Crystal	Space group	Theory	Bare intraband plasma frequency ħω_p [eV]	Unscreened plasma energy (minimum over polarisation directions) [eV]	LSPR quality factor −ε′/ε″ (λ = 633 nm)	Total solar absorptance of an opaque surface [%]	Daylight transmission at 10 nm thickness [%]	Spectral width of the hyperbolic regime [eV]
CuAg2Au	P4/nmm	r²SCAN	7.95	7.48	4.6	17	53	0.00